Within HSE06 on r2SCAN geometries, an O atom (neighbours Ga at 1.86 Å (which has 3 O), Ga at 1.94 Å (5 O), In at 2.07 Å (7 O); 3.32 Å from the defect) at an O vacancy (charge 0; the missing O was bonded to 1 In and 2 Ga; nearest metals Ga at 1.6 Å, In at 1.6 Å, Ga at 2.7 Å, Ga at 3.0 Å and In at 3.2 Å) in amorphous In-Ga-O with In:Ga = 1:1 (remark: such values missed their lab check; a learned potential made the glass) is found to have a quadrupole coupling C_Q of ¹⁷O of 5.72 MHz and a field-gradient asymmetry η of 0.48.
Within LAK on r2SCAN geometries, an O atom (bonded to 1 In and 2 Ga at 1.85 to 2.20 Å) in amorphous InGaZnO4 of low density (5.24 g/cm³) (defect-free, quenched sample 1) (remark: such values missed their lab check; a learned potential made the glass) is found to have a quadrupole coupling C_Q of ¹⁷O of 5.10 MHz.
An O atom (bonded to 4 Zn; 3.02 Å from the defect) at interstitial H (charge -1; as H on metal; nearest metals Zn at 1.6 Å, Zn at 1.7 Å, Zn at 2.2 Å, Zn at 2.8 Å and Zn at 3.2 Å) in amorphous Ga-Zn-O with Ga:Zn = 1:5 was studied in LAK on r2SCAN geometries (remark: such values missed their lab check; a learned potential made the glass; usually not the lowest form at this charge; includes a lasting rearrangement of the glass), where its quadrupole coupling C_Q of ¹⁷O equals 3.68 MHz.
An O atom (bonded to 4 In; to 3 In without the defect; 3.06 Å from the defect) at interstitial H (charge -1; as H on metal; nearest metals In at 1.8 Å, In at 2.0 Å, Ga at 3.2 Å, In at 3.3 Å and Zn at 3.5 Å) in a-In–Ga–Zn–O with cation ratio In:Ga:Zn = 10:1:1 was studied in HSE06 on r2SCAN geometries (remark: such values missed their lab check; a learned potential made the glass; usually not the lowest form at this charge), where its quadrupole coupling C_Q of ¹⁷O equals 2.47 MHz.
Within r²SCAN, an O atom (bonded to 3 Ga at 1.85 to 2.03 Å) in Ga2O3 in the amorphous state (pristine structure from quench run 3) (remark: such values missed their lab check; a learned potential made the glass) is found to have a quadrupole coupling C_Q of ¹⁷O of 5.24 MHz and a field-gradient asymmetry η of 0.63.
Within HSE06 on r2SCAN geometries, an O atom (bonded to 2 In, 1 Ga and 1 Zn; 3.25 Å from the defect) at an O vacancy (charge +2; the missing O was bonded to 2 In, 1 Ga and 1 Zn; nearest metals In at 2.2 Å, Ga at 2.3 Å, In at 2.3 Å, Zn at 2.9 Å and Zn at 3.4 Å) in a-In–Ga–Zn–O with cation ratio In:Ga:Zn = 2:1:3 (remark: such values missed their lab check; a learned potential made the glass; includes a lasting rearrangement of the glass) is found to have a quadrupole coupling C_Q of ¹⁷O of 1.81 MHz.
Within HSE06 on r2SCAN geometries, an O atom (bonded to 3 In and 1 Zn at 1.91 to 2.23 Å) in amorphous In-Zn-O with In:Zn = 5:1 (pristine structure from quench run 2) (remark: such values missed their lab check; a learned potential made the glass) is found to have a quadrupole coupling C_Q of ¹⁷O of -1.33 MHz.
Within LAK on r2SCAN geometries, an O atom (bonded to 1 In, 1 Ga and 1 Zn at 1.86 to 2.10 Å) in amorphous In-Ga-Zn oxide (In:Ga:Zn = 2:1:2) (defect-free, quenched sample 2) (remark: such values missed their lab check; a learned potential made the glass) is found to have a quadrupole coupling C_Q of ¹⁷O of 3.96 MHz.
Within HSE06 on r2SCAN geometries, an O atom (bonded to 4 In; 3.17 Å from the defect) at interstitial H (charge -1; as a hydroxyl; nearest metals In at 2.3 Å, Zn at 2.4 Å, In at 2.6 Å, In at 2.7 Å and In at 3.4 Å) in amorphous In-Ga-Zn oxide (In:Ga:Zn = 4:1:1) (remark: such values missed their lab check; a learned potential made the glass; it may ionize in a larger cell; metals trap two of the electrons, and in HSE06 such forms are almost never as stable as charge +1; includes a lasting rearrangement of the glass) is found to have a quadrupole coupling C_Q of ¹⁷O of 2.19 MHz.
Within LAK on r2SCAN geometries, an O atom (bonded to 2 Ga and 1 Zn at 1.81 to 1.94 Å) in a-In–Ga–Zn–O with cation ratio In:Ga:Zn = 1:4:1 (pristine structure from quench run 2) (remark: such values missed their lab check; a learned potential made the glass) is found to have a quadrupole coupling C_Q of ¹⁷O of 4.48 MHz.
An O atom (bonded to 1 In and 3 Zn; 3.94 Å from the defect) at interstitial H (charge +1; as a hydroxyl; nearest metals Zn at 2.4 Å, Zn at 2.5 Å, Zn at 2.5 Å, Zn at 2.6 Å and Ga at 2.8 Å) in a-In–Ga–Zn–O with cation ratio In:Ga:Zn = 1:3:6 was studied in HSE06 on r2SCAN geometries (remark: such values missed their lab check; a learned potential made the glass), where its quadrupole coupling C_Q of ¹⁷O equals -3.81 MHz.
An O atom (bonded to 1 In, 2 Ga and 1 Zn; 2.77 Å from the defect) at interstitial H (charge +1; as a hydroxyl; nearest metals In at 2.7 Å, Ga at 2.7 Å, In at 2.8 Å, In at 2.8 Å and Ga at 3.2 Å) in a-In–Ga–Zn–O with cation ratio In:Ga:Zn = 4:2:3 was studied in r²SCAN (remark: such values missed their lab check; a learned potential made the glass), where its quadrupole coupling C_Q of ¹⁷O equals 3.57 MHz and its field-gradient asymmetry η equals 0.71.
An O atom (bonded to 2 In and 2 Zn; to 1 In and 3 Zn without the defect; 2.62 Å from the defect) at an O vacancy (charge +2; the missing O was bonded to 2 In and 2 Zn; nearest metals In at 2.2 Å, Zn at 2.5 Å, Zn at 2.5 Å, In at 2.7 Å and In at 3.2 Å) in amorphous In-Zn oxide (In:Zn = 1:3) was studied in HSE06 on r2SCAN geometries (remark: such values missed their lab check; a learned potential made the glass), where its quadrupole coupling C_Q of ¹⁷O equals 3.66 MHz.
Within r²SCAN, an O atom (bonded to 1 In and 3 Zn; 3.51 Å from the defect) at interstitial H (charge -1; as a hydroxyl; nearest metals In at 2.3 Å, In at 2.7 Å, Zn at 2.8 Å, In at 2.8 Å and Zn at 3.0 Å) in amorphous In-Zn-O with In:Zn = 1:1 (remark: such values missed their lab check; a learned potential made the glass; it may ionize in a larger cell; metals trap two of the electrons, and in HSE06 such forms are almost never as stable as charge +1; includes a lasting rearrangement of the glass) is found to have a quadrupole coupling C_Q of ¹⁷O of 1.76 MHz and a field-gradient asymmetry η of 0.76.
An O atom (bonded to 3 In and 1 Ga; to 2 In and 1 Ga without the defect; 2.06 Å from the defect) at an O vacancy (charge +2; the missing O was bonded to 2 In and 2 Ga; nearest metals In at 2.2 Å, Ga at 2.4 Å, In at 2.5 Å, Ga at 2.6 Å and Ga at 3.4 Å) in amorphous In-Ga-O with In:Ga = 3:1 was studied in r²SCAN (remark: such values missed their lab check; a learned potential made the glass; includes a lasting rearrangement of the glass), where its quadrupole coupling C_Q of ¹⁷O equals 3.50 MHz and its field-gradient asymmetry η equals 0.55.
Within LAK on r2SCAN geometries, an O atom (bonded to 1 In and 3 Zn at 1.84 to 2.54 Å) in amorphous In-Zn-O with In:Zn = 1:5 (pristine structure from quench run 2) (remark: such values missed their lab check; a learned potential made the glass) is found to have a quadrupole coupling C_Q of ¹⁷O of -2.44 MHz.
An O atom (bonded to 1 Ga and 2 Zn at 1.83 to 1.95 Å) in a-In–Ga–Zn–O with cation ratio In:Ga:Zn = 1:1:2 (pristine structure from quench run 1) was studied in r²SCAN (remark: such values missed their lab check; a learned potential made the glass; the sign means little, as η is near 1), where its quadrupole coupling C_Q of ¹⁷O equals -2.43 MHz and its field-gradient asymmetry η equals 0.90.
An O atom (bonded to 4 Zn; 2.58 Å from the defect) at an O vacancy holding one H (charge -1; as H on metal; the missing O was bonded to 1 Ga and 2 Zn; nearest metals Zn at 1.6 Å, Zn at 1.7 Å, Zn at 2.1 Å, Zn at 2.2 Å and Zn at 3.3 Å) in a-In–Ga–Zn–O with cation ratio In:Ga:Zn = 1:1:4 was studied in r²SCAN (remark: such values missed their lab check; a learned potential made the glass; it may ionize in a larger cell; metals trap two of the electrons, and in HSE06 such forms are almost never as stable as charge +1; includes a lasting rearrangement of the glass), where its quadrupole coupling C_Q of ¹⁷O equals -2.56 MHz and its field-gradient asymmetry η equals 0.52.
Within HSE06 on r2SCAN geometries, an O atom (bonded to 2 In and 2 Zn; 3.56 Å from the defect) at an O vacancy holding two H (charge +2; as one H on metal and a hydroxyl; the missing O was bonded to 2 In and 1 Ga; nearest metals In at 2.1 Å, In at 2.4 Å, Ga at 2.4 Å, Ga at 3.2 Å and Zn at 3.5 Å) in a-In–Ga–Zn–O with cation ratio In:Ga:Zn = 3:1:2 (remark: such values missed their lab check; a learned potential made the glass; the sign means little, as η is near 1) is found to have a quadrupole coupling C_Q of ¹⁷O of -3.16 MHz.
Within r²SCAN, an O atom (bonded to 2 Ga and 1 Zn; 3.97 Å from the defect) at interstitial H (charge -1; as H on metal; nearest metals Zn at 1.6 Å, Zn at 1.7 Å, Zn at 2.4 Å, Zn at 2.8 Å and Ga at 3.5 Å) in amorphous Ga-Zn-O with Ga:Zn = 2:1 (remark: such values missed their lab check; a learned potential made the glass; usually not the lowest form at this charge; includes a lasting rearrangement of the glass) is found to have a quadrupole coupling C_Q of ¹⁷O of 5.15 MHz and a field-gradient asymmetry η of 0.75.
Within r²SCAN, an O atom (bonded to 1 In, 1 Ga and 2 Zn; 3.17 Å from the defect) at an O vacancy (charge +2; the missing O was bonded to 2 In and 2 Zn; nearest metals In at 2.0 Å, Zn at 2.3 Å, Zn at 2.3 Å, In at 3.0 Å and Zn at 3.4 Å) in a-In–Ga–Zn–O with cation ratio In:Ga:Zn = 3:1:1 (remark: such values missed their lab check; a learned potential made the glass; includes a lasting rearrangement of the glass) is found to have a quadrupole coupling C_Q of ¹⁷O of 1.14 MHz and a field-gradient asymmetry η of 0.59.
Within LAK on r2SCAN geometries, an O atom (bonded to 3 In; 3.97 Å from the defect) at interstitial H (charge -1; as a hydroxyl; nearest metals In at 2.3 Å, In at 2.6 Å, In at 2.7 Å, In at 2.8 Å and In at 3.0 Å) in amorphous In2O3 (remark: such values missed their lab check; a learned potential made the glass; it may ionize in a larger cell; metals trap two of the electrons, and in HSE06 such forms are almost never as stable as charge +1; includes a lasting rearrangement of the glass) is found to have a quadrupole coupling C_Q of ¹⁷O of 4.04 MHz.
Within r²SCAN, an O atom (bonded to 2 In and 2 Ga; 2.75 Å from the defect) at interstitial H (charge -1; as H on metal; nearest metals Ga at 1.5 Å, Ga at 2.2 Å, Ga at 2.8 Å, Ga at 3.1 Å and Ga at 3.7 Å) in amorphous In-Ga oxide (In:Ga = 1:2) (remark: such values missed their lab check; a learned potential made the glass; usually not the lowest form at this charge; includes a lasting rearrangement of the glass) is found to have a quadrupole coupling C_Q of ¹⁷O of 2.87 MHz and a field-gradient asymmetry η of 0.80.
Within r²SCAN, an O atom (bonded to 3 In; 3.51 Å from the defect) at an O vacancy holding two H (charge +2; as one H on metal and a hydroxyl; the missing O was bonded to 3 In; nearest metals In at 1.9 Å, In at 2.1 Å, In at 2.3 Å, In at 3.1 Å and Ga at 3.3 Å) in a-In–Ga–Zn–O with cation ratio In:Ga:Zn = 2:1:1 (remark: such values missed their lab check; a learned potential made the glass) is found to have a quadrupole coupling C_Q of ¹⁷O of 3.02 MHz and a field-gradient asymmetry η of 0.56.
Within r²SCAN, an O atom (bonded to 3 In and 1 Zn; 3.76 Å from the defect) at an O vacancy (charge +2; the missing O was bonded to 3 In and 1 Zn; nearest metals In at 2.1 Å, In at 2.2 Å, Zn at 2.3 Å, In at 2.7 Å and Zn at 3.2 Å) in amorphous In-Zn-O with In:Zn = 2:1 (remark: such values missed their lab check; a learned potential made the glass; includes a lasting rearrangement of the glass; the sign means little, as η is near 1) is found to have a quadrupole coupling C_Q of ¹⁷O of 2.03 MHz and a field-gradient asymmetry η of 0.92.
Within LAK on r2SCAN geometries, an O atom (bonded to 1 In and 2 Ga at 1.82 to 2.30 Å) in a-In–Ga–Zn–O with cation ratio In:Ga:Zn = 2:2:1 (pristine structure from quench run 1) (remark: such values missed their lab check; a learned potential made the glass) is found to have a quadrupole coupling C_Q of ¹⁷O of 4.69 MHz.
An O atom (bonded to 2 Ga and 2 Zn; 2.83 Å from the defect) at an O vacancy holding one H (charge +1; as H on metal; the missing O was bonded to 3 Ga; nearest metals Ga at 2.0 Å, Ga at 2.4 Å, Ga at 2.5 Å, Ga at 3.1 Å and Zn at 3.5 Å) in amorphous Ga-Zn-O with Ga:Zn = 5:1 was studied in HSE06 on r2SCAN geometries (remark: such values missed their lab check; a learned potential made the glass), where its quadrupole coupling C_Q of ¹⁷O equals -3.60 MHz.
An O atom (bonded to 1 Ga and 3 Zn; 3.30 Å from the defect) at an O vacancy (charge +2; the missing O was bonded to 4 Zn; nearest metals Zn at 2.1 Å, Zn at 2.4 Å, Zn at 2.5 Å, Zn at 2.9 Å and Ga at 3.0 Å) in amorphous Ga-Zn oxide (Ga:Zn = 1:2) was studied in r²SCAN (remark: such values missed their lab check; a learned potential made the glass; includes a lasting rearrangement of the glass), where its quadrupole coupling C_Q of ¹⁷O equals 1.78 MHz and its field-gradient asymmetry η equals 0.39.
An O atom (bonded to 3 In at 2.09 to 2.13 Å) in a-In–Ga–Zn–O with cation ratio In:Ga:Zn = 5:1:6 (pristine structure from quench run 3) was studied in LAK on r2SCAN geometries (remark: such values missed their lab check; a learned potential made the glass), where its quadrupole coupling C_Q of ¹⁷O equals 2.63 MHz.
An O atom (bonded to 1 In and 3 Ga at 1.86 to 2.25 Å) in a-In–Ga–Zn–O with cation ratio In:Ga:Zn = 1:2:1 (pristine structure from quench run 3) was studied in r²SCAN (remark: such values missed their lab check; a learned potential made the glass), where its quadrupole coupling C_Q of ¹⁷O equals 4.51 MHz and its field-gradient asymmetry η equals 0.11.
An O atom (bonded to 3 Ga at 1.85 to 1.97 Å) in a-In–Ga–Zn–O with cation ratio In:Ga:Zn = 1:3:2 (pristine structure from quench run 3) was studied in LAK on r2SCAN geometries (remark: such values missed their lab check; a learned potential made the glass), where its quadrupole coupling C_Q of ¹⁷O equals 5.30 MHz.